Simulation summary

YAu2Si2 in I4/mmm
functional: r2SCAN
average on-site harmonic force constant for yttrium: 71 N/m
average on-site harmonic force constant for gold: 88 N/m
average on-site harmonic force constant for silicon: 152 N/m